Calculated properties

reaction Ru(C6H6)(chd)* → Ru(cyclo[CCHCHCHCHCH])(chd)* + H* on Ru(10-15) precovered with 5.9 O per nm², 1.69 nm² cell, chd: 1,3-cyclohexadiene | harmonic transition-state theory on optB88-vdW//rev-vdW-DF2 (remark: the same calculation in rev-vdW-DF2 missed its lab check on clean surfaces' barriers; the layer rearranges into a higher form than its reference, and a lower one may exist; an adsorbate's ring lies on the surface, and has nearly left its metal; the search may have missed a lower arrangement of the layer; may be too fast, as any rise to the separated fragments isn't counted) | log10(k1/s⁻¹), forward step, T = 200 °C 8.1 | log10(k1/s⁻¹), forward step, T = 300 °C 9.0 | log10(k1/s⁻¹), forward step, T = 400 °C 9.6